Formula; System; Functional; Remark; VBM of the upper half of the slab vs. vacuum [eV]; Conduction band minimum of the slab's upper half relative to vacuum [eV]
InP(110) surface carrying 10.9 adsorbed hydrogen atoms per nm², with no adsorbates beforehand; 1.47 nm² cell; HSE06//r2SCAN+rVV10; "a rebuilt layer, which a real surface needn't reach; r2SCAN+rVV10 missed its lab check on level shifts"; -4.88; -2.44
initially bare monoclinic WO3(001), after adsorbing 1.8 HF per nm²; 1.08 nm² cell; HSE06//r2SCAN+rVV10; -; -9.13; -6.28
a rearranged form of fluorinated hexagonal La2O3(0001), with F, after replacing 3.3 O per nm² by 2 F each; 1.20 nm² cell; HSE06//r2SCAN+rVV10; "a rebuilt layer, which a real surface needn't reach; the slab may be too thin"; -7.21; -0.97
one-OH-one-H-per-dimer Ge(100)-(2×1) with all OH on the same side of the row, after 1.6 nm⁻² of the OH is displaced by F; 1.28 nm² cell; HSE06//r2SCAN+rVV10; r2SCAN+rVV10 missed its lab check on level shifts; -5.80; -4.04
rutile SnO2(110), initially clean, with 9.3 adsorbed H per nm²; 1.29 nm² cell; HSE06//r2SCAN+rVV10; "a rebuilt layer, which a real surface needn't reach; sensitive to the slab's thickness"; -4.63; -2.57
pristine (2×2) adatom–rest-atom Si(111) slab after HF adsorption at 3.9 per nm²; 1.53 nm² cell; HSE06//r2SCAN+rVV10; "a rebuilt layer, which a real surface needn't reach; r2SCAN+rVV10 missed its lab check on level shifts"; -5.95; -4.32
HF-dosed hydroxylated m-ZrO2(001), 7.5 bridging OH/nm² before dosing and 3.7 HF/nm² adsorbed; 1.07 nm² cell; r2SCAN+rVV10; -; -7.53; -3.11
GaN(0001) with a mixed termination of 75% Ga–OH and 25% Ga–H2O, after Br replaces 8.6 × 10¹⁴ OH per cm²; 1.05 nm² cell; r2SCAN+rVV10; "a rebuilt layer, which a real surface needn't reach; the polar slab has an unscreened field; the starting surface has a lower form"; -6.75; -3.92
amorphous Al2O3 with OH (rearranged, 3.6 HF adsorbed per nm²); 1.11 nm² cell; HSE06//r2SCAN+rVV10; "a rebuilt layer, which a real surface needn't reach; one patch of a glass that a learned potential made"; -8.02; -2.15
initially bare tetragonal SrTiO3(001), SrO-ended, after replacing 2.5 O per nm² by 2 Br each; 1.21 nm² cell; r2SCAN+rVV10; a rebuilt layer, which a real surface needn't reach; -6.98; -4.58
initially unpassivated 4H-SiC(11-20) with 0.9 nm⁻² adsorbed O; 1.07 nm² cell; HSE06//r2SCAN+rVV10; "a rebuilt layer, which a real surface needn't reach; r2SCAN+rVV10 missed its lab check on level shifts; this coverage is unstable against its neighbours, or a lower structure was missed"; -5.83; -3.94
GaAs(110) surface carrying 13.3 adsorbed chlorine atoms per nm², with no adsorbates beforehand; 1.35 nm² cell; r2SCAN+rVV10; "a rebuilt layer, which a real surface needn't reach; this method missed its lab check on level shifts"; -7.00; -5.40
(10-10) face of β-Si3N4 (4.5 NH2 + 4.5 NH per nm²) after adsorption of 4.5 HCl per nm²; 1.32 nm² cell; HSE06//r2SCAN+rVV10; -; -6.20; -1.03
initially pristine α-MoO3(010) with HCl adsorbed at 0.8 nm⁻²; 1.29 nm² cell; HSE06//r2SCAN+rVV10; the slab may be too thin; -9.16; -6.37
previously adsorbate-free (110) face of rutile-structure GeO2 loaded with 5.6 HF per square nanometer; 1.07 nm² cell; r2SCAN+rVV10; sensitive to the slab's thickness; -8.35; -4.84